Computed values

With LDA, we obtain for Ga2TeSe (R3m) (-1.5% biaxial strain in the (0001) plane) an energy relative to the unstrained structure of 3.960 meV atom⁻¹ and an average in-plane stress (tensile positive) of -1.602 GPa.

With PBEsol, we obtain for ScAl2N3 (P-6m2, #187) (+0.75% uniaxial strain along [1-100]) an energy relative to the unstrained structure of 0.290 meV atom⁻¹ and a uniaxial normal stress (compression negative) of 1.203 GPa.

With r2SCAN, we obtain for IrSnTe (P21/c, #14) (-4.5% biaxial strain in the (001) plane) (remark: doubtful: two programs disagree under PBEsol) an energy relative to the unstrained structure of 83.64 meV atom⁻¹.

Calculations on NaLiAu2Pb2Te4 (P2) (-2% uniaxial strain along [100]) with r2SCAN yield an energy relative to the unstrained structure of 1.167 meV atom⁻¹ and a uniaxial normal stress (compression negative) of -0.567 GPa.

Calculations on aluminum arsenide (AlAs) (P42/mnm, #136) (-2.4% uniaxial strain along [110]) with PBEsol yield an energy relative to the unstrained structure of 2.874 meV atom⁻¹ and a uniaxial normal stress (compression negative) of -1.554 GPa.

Calculations on Y2Ge2O7 (C2/m) (+2% biaxial strain in the (001) plane, other dimensions held) with LDA yield an energy relative to the unstrained structure of 10.62 meV atom⁻¹ and an average in-plane stress (tensile positive) of 6.104 GPa.

With PET-OMat-S+D3(BJ) (machine-learned potential), we obtain for In2GaN3 (P-3m1) (+2% biaxial strain in the (0001) plane, other dimensions held) an energy relative to the unstrained structure of 12.71 meV atom⁻¹ and an average in-plane stress (tensile positive) of 8.300 GPa.

With PET-OMat-S (machine-learned potential), we obtain for TiNbNi2Zn2 (P-3m1, #164) (-2% uniaxial strain along [1-100]) an energy relative to the unstrained structure of 3.517 meV atom⁻¹ and a uniaxial normal stress (compression negative) of -4.155 GPa.

Calculations on Ga2AlN2P (Imm2, #44) (+1.5% biaxial strain in the (100) plane) with MACE-MPA-0 (machine-learned potential) yield an energy relative to the unstrained structure of 4.244 meV atom⁻¹ and an average in-plane stress (tensile positive) of 3.195 GPa.

Calculations on ordered Sc0.5Al0.5N (P-4m2, #115) (+1% biaxial strain in the (001) plane) with WC yield an energy relative to the unstrained structure of 1.261 meV atom⁻¹ and an average in-plane stress (tensile positive) of 1.553 GPa.

With r2SCAN, we obtain for half-Heusler TiIrSb (F-43m, #216) (+2.4% uniaxial strain along [110]) an energy relative to the unstrained structure of 6.476 meV atom⁻¹ and a uniaxial normal stress (compression negative) of 4.626 GPa.

Calculations on CuAlSnSe4 (I-4) (-2% biaxial strain in the (001) plane) with PBEsol yield an energy relative to the unstrained structure of 3.514 meV atom⁻¹ and an average in-plane stress (tensile positive) of -1.212 GPa.

With vdW-DF-cx, we obtain for CsKAgSb (P21/m) (-2.4% biaxial strain in the (001) plane) an energy relative to the unstrained structure of 2.957 meV atom⁻¹ and an average in-plane stress (tensile positive) of -0.553 GPa.

Calculations on MnPd2Pb (Fm-3m, #225) (-1.2% biaxial strain in the (001) plane) with PET-OMat-S (machine-learned potential) yield an energy relative to the unstrained structure of 0.165 meV atom⁻¹ and an average in-plane stress (tensile positive) of -0.147 GPa.

Calculations on Cd2Hg4STe5 (P3m1, #156) (+1.5% uniaxial strain along [1-100], other dimensions held) with Stillinger-Weber (force field) yield an energy relative to the unstrained structure of 1.599 meV atom⁻¹ and a uniaxial normal stress (compression negative) of 1.054 GPa.

Calculations on GaAl2P2As (I-4m2, #119) (+4.5% uniaxial strain along [110], other dimensions held) with PBEsol+D3 yield an energy relative to the unstrained structure of 16.04 meV atom⁻¹ and a uniaxial normal stress (compression negative) of 5.381 GPa.